First-principles data

Compound, Symmetry, Case, Method, Surface energy γ of the (010) face with its energetically favored termination [J m-2]
MnFeB, "C2/m, monoclinic", face: (0 1 0), r2SCAN, 2.55